Simulation summary

| crystal | space group | case | method | computed lowest direct band-gap energy E_dir [eV] | experimental value |
|---|---|---|---|---|---|
| Li2CN2 | I4/mmm | - | DFT (r2SCAN) | 4.072 | - |
| half-Heusler AlLiSi | - | at 2.5 GPa | rSCAN | 1.946 | - |
| 2H-SiC | P63mc | - | HSE06@PBE | 5.074 | SiC (3C, F-43m): smallest direct gap = 6.0 eV (298 K) |
| zinc-blende cadmium(II) telluride | - | - | GW (G₀W₀@PBE) | 1.447 | band gap = 1.45 eV (bulk) |